GFN1-xTB (tight binding) predicts that nitrogen-site carbon (site 2 of 3) in B4N3P in Cm (1 in every 15 substituted) has an electronic DOS in a window of about ±0.4 eV centered on the Fermi energy of 0.103 states/eV per atom.